compound  symmetry  case  method  remark  result
reaction Ru(chd)(CO)3* + O* → Ru(CO)3* + cyclo[CH(O)CH2CH2CHCHCH]* on Ru(0001)  -  chd: 1,3-cyclohexadiene  RPBE//rev-vdW-DF2  only an estimate, as no saddle converged  reaction barrier referenced to the separately adsorbed reactants 2.36 eV
TiSi2  Cmcm, orthorhombic  migration of a lattice Ti atom into a neighboring V_Ti site, 3.57 Å jump with fractional vector 0, 0, 1  LAK + a wind-force scattering model  the same calculation in r2SCAN missed its lab check; its sign is often wrong in transition metals  wind effective valence times resistivity, K, with the current parallel to the atomic jump (negative sign for a wind force along the electron flow) -331 μΩ cm
perovskite-phase SrTiO3 with 1 magnesium and 2 niobium co-substituted for titanium in every 8 formula units  -  lowest arrangement found, stress-free, space group P1, pseudocubic axes a ≤ b ≤ c  r2SCAN+rVV10  not checked against measurements; the cell is polar, so this may be a frozen ferroelectric's response; its symmetry isn't settled; omits the quantum motion that keeps real SrTiO3 non-polar; includes local shifts around the defects  ionic dipole moment per unit volume from formal charges 5.9 μC cm⁻²
hydrogen-passivated (2×1) reconstruction of the silicon (001) surface, outside the reaction site  -  reaction AsH2C(CH3)3(g) → AsHC(CH3)3* + H* (dissociative adsorption; AsHC(CH3)3 goes to the Si atom and H to the Ge atom) at the two atoms of one dimer (bare Si and bare Ge), 2.36 nm² cell  transition-state theory on rev-vdW-DF2//r2SCAN+rVV10  r2SCAN+rVV10 missed its lab check on barriers  log₁₀ of the first-order rate constant for reaction from the adsorbed state, in s⁻¹, at 400 °C 9.1; log₁₀ of the first-order rate constant for reaction from the adsorbed state, in s⁻¹, at 600 °C 10.0; log₁₀ of the first-order rate constant for reaction from the adsorbed state, in s⁻¹, at 800 °C 10.5; log₁₀ of the first-order rate constant for reaction from the adsorbed state, in s⁻¹, at 1000 °C 10.9
2×1-reconstructed Si(001) with rebonded SB steps, otherwise H-terminated  -  reaction Si2H6(g) → SiH3* + SiH3* (dissociative adsorption) at the two atoms of the upper terrace's last dimer (bare Si and bare Si), 4.73 nm² cell  rev-vdW-DF2//r2SCAN+rVV10  r2SCAN+rVV10 missed its lab check on barriers  E_a from the adsorbed state 0.49 eV; transition-state energy relative to the separated reactants 0.14 eV; reverse activation energy 2.52 eV; overall barrier height, largest energy difference between any state and a later, higher one 0.49 eV
clean gold (111) surface  -  ordered monolayer of the alkyne C10H18 (R-C≡CH → RCC* + ½ H2, R = octyl)  r2SCAN+rVV10 on rev-vdW-DF2 geometries  this kind of calculation missed its lab check; without the herringbone reconstruction  surface coverage that minimizes the energy per molecule (out of 3.92, 4.58 and 5.49) 3.92 molecules/nm²
an isolated pair of neutral Si and Ga atoms  -  lowest electronic state found, positive if the Ga end is positive  scalar-relativistic r2SCAN  -  dipole moment at R = 0.2 Å -0.15 D; dipole moment at R = 0.25 Å -0.32 D; dipole moment at R = 0.3 Å 0.85 D; dipole moment at R = 0.35 Å -2.10 D; dipole moment at R = 0.4 Å -0.22 D; dipole moment at R = 0.45 Å -0.03 D
ScRuSi  P-62m, hexagonal  r2SCAN structure  r2SCAN  -  product of bulk resistivity and electron mean free path for current along a, with constant mean free path 198 ×10⁻¹⁶ Ω m²; ρλ along the c axis at constant λ 13.6 ×10⁻¹⁶ Ω m²; resistivity-mean free path product ρλ in the constant-λ approximation (from the orientationally averaged conductivity) 35.8 ×10⁻¹⁶ Ω m²
TiN(001)/m-HfO2(010)/TiN(001) stack with an interstitial H  -  7.8 Å from the electrode's outer plane at interface 1, in the monoclinic HfO2, 9.4×10¹³ per cm²  HSE06  one site in one model  defect charge q for the Fermi level at that of the electrode -1 e; electrons donated by the defect to the electrode (Bader) -0.45; d(H–Hf), shortest bond of the H atom 1.93 Å; Q_Bader(H) -0.56 e
CoAl  Pm-3m, cubic  freestanding 2.96 nm thick membrane with (100) surface orientation, made, 21 atomic layers, both faces Al-terminated  r2SCAN on rescaled PBEsol geometries  a lower magnetic state may have been missed  maximum magnetic moment per atomic site 0.74 μ_B; minimum local magnetic moment (negative if antiparallel to the largest) -0.01 μ_B; net magnetic moment per 21-atom cell (sum of atomic moments) 2.53 μ_B
F-decorated Σ3(110) twist GB in bcc-Mo  -  interstitial, 4.75 solute atoms per nm²  r2SCAN + Landauer transport  this method missed its lab check on pure metals' clean boundaries; may not be converged  added area-specific resistance vs. the undoped boundary 0.548 fΩ m²; Sharvin-corrected specific resistance 1.31 fΩ m²; mean electron reflectivity 60.2 %; area-normalized Landauer conductance 0.4605 ×10¹⁵ S/m²
α-quartz SiO2  P3221  C on Si's site next to S on O's site, charge +1, C1 symmetry, local vibrational mode: the highest of 2, mainly a stretch of O-C  r2SCAN  its lab check passed, but had no case like this  ¹²C→¹³C isotope shift of the harmonic frequency for the defect's C atom -38.5 cm-1; harmonic isotopic shift on replacing ¹⁶O with ¹⁸O at a site 1.28 Å from the defect's C -17.0 cm-1
amorphous multicomponent oxide with In, Ga and Zn cations in a mole ratio of 2:1:1  -  H atom (neighbours Zn at 1.76 Å (which has 2 O), In at 1.98 Å (5 O); nearest O at 2.57 and 2.75 Å) at an O vacancy holding one H (charge -1; as H on metal; the missing O was bonded to 2 In and 2 Zn; nearest metals Zn at 1.5 Å, In at 2.1 Å, In at 2.2 Å, Zn at 2.4 Å and In at 3.4 Å)  LAK on r2SCAN geometries  such values missed their lab check, which had only other elements; a learned potential made the glass; it may ionize in a larger cell; metals trap two of the electrons, and in HSE06 such forms are almost never as stable as charge +1  ²H NMR quadrupolar coupling parameter C_Q -0.032 MHz; electric-field-gradient (EFG) asymmetry η 0.83
T-phase (P42/nmc) HfO2 (001) film with 6 layers of metal ions and vacuum on both sides  -  indexed on a 3.6 × 3.6 × 5.2 Å cell, at +3% biaxial strain, bare, held to its symmetry  r2SCAN+rVV10  not checked against measurements; keeps its phase only while its symmetry is held  surface energy (mean of both faces, relative to the equally strained crystal) 1.76 J m-2; energy difference ΔE relative to the undeformed monoclinic (P21/c) bulk crystal 732.8 meV per cation; energy relative to the most stable structure found for this film 141 meV per cation; magnitude of the vacuum-level offset between the two faces 0.00 eV
w-AlN  -  V_Al–C_N pair, charge -2, atom: N with 3 Al at 1.80 to 1.82 Å, 2.1 Å from the defect  r2SCAN ΔSCF  such values missed their lab check  N 1s XPS chemical shift relative to the defect-free host -2.59 eV; initial-state contribution to the N 1s core-level shift relative to the perfect crystal -2.19 eV; screening contribution to the N 1s binding-energy shift with respect to the pristine crystal -0.40 eV
SiH4/Ge(100)-(2×1) with SH and H on opposite ends of each dimer and every SH on the same side of the row  -  coverage 0.78 per nm², intact  rev-vdW-DF2//r2SCAN+rVV10  not checked against measurements  adsorption energy, negative when adsorption is favourable -0.17 eV
the gas-phase dissociative electron attachment e⁻ + CoF(NH2) → CoF⁻ + NH2  -  -  ωB97M-V//ωB97X-D3(BJ)  not checked against measurements  minimum energy thermochemically required for the reaction at 0 K 2.03 eV
reaction W(cyclo[CCHCHCHCHCH])(C6H6)* → W(C6H6)* + cyclo[CCHCHCHCHCH]* on Si-terminated tetragonal WSi2(112)  -  -  rev-vdW-DF2  this method missed its lab check  transition-state energy relative to the adsorbed reactant 0.21 eV
clean (010) face of orthorhombic NiSi (Pnma, shortest axis b)  -  O atom (bonded to C, and to Si of the surface; accepting an H bond from O) of intact adsorbed acetylacetone (enol), coverage 0.89 per nm²  PBEsol ΔSCF on r2SCAN+rVV10 geometries  not checked against measurements; the thin slab distorts; the surface is metastable, as it has a lower form  core-level O 1s binding-energy shift (relative to O bonded to C in gaseous Hacac, after adding the adsorbate-free surface's work function) -0.12 eV
the reactant complex of the gas-phase protolysis Al(N(CH3)2)3 + CH3OH → Al(N(CH3)2)2(CH3O) + HN(CH3)2  -  singlet  ωB97X-D3(BJ)  -  S_rel (298 K, 1 bar, separated reactants as zero) -145.0 J/(mol K); q_Hirshfeld (first reactant fragment) -0.27 e
amorphous multicomponent oxide with In, Ga and Zn cations in a mole ratio of 3:2:1  -  O atom (bonded to 1 In, 1 Ga and 1 Zn at 1.81 to 2.05 Å), defect-free, quenched sample 1  HSE06 on r2SCAN geometries  such values missed their lab check; a learned potential made the glass  ¹⁷O quadrupolar coupling constant C_Q 3.82 MHz
amorphous Ga-Zn oxide (Ga:Zn = 1:5)  -  Zn atom (bonded to 3 O; 3.33 Å from the defect) at an O vacancy holding one H (charge +1; as H on metal; the missing O was bonded to 4 Zn; nearest metals Zn at 1.7 Å, Zn at 2.1 Å, Zn at 2.7 Å, Zn at 2.7 Å and Ga at 3.2 Å)  HSE06 on r2SCAN geometries  such values missed their lab check; a learned potential made the glass  C_Q(⁶⁷Zn) 43.8 MHz
complex of one oxygen vacancy and 2 hydrogen atoms near the a-SiO2/a-InGaZnO4 interface  -  2.2 Å into the amorphous InGaZnO4 from interface 1  HSE06  one site in one model; one charge is only metastable; the passivant doesn't stay bonded at the defect; includes a wider rearrangement of the stack; an unsure charge correction; this method missed its lab check  Fermi level above the amorphous InGaZnO4 VBM at which charge states +4 and +3 have equal formation energy 4.12 eV
CFCl⁻ + Cl dissociation channel of isolated CFCl2⁻  -  -  ωB97M-V//ωB97X-D3(BJ)  not checked against measurements  D(0 K) 3.56 eV